Simulation summary

crystal & theory & remark & reaction energy relative to isolated adsorbed species, without coadsorbate interactions [eV] \\
\hline
the reaction CH2CC(O)O* → CHCC(O)O* + H* on Ir(100) & rev-vdW-DF2 & not checked against measurements & -0.19 \\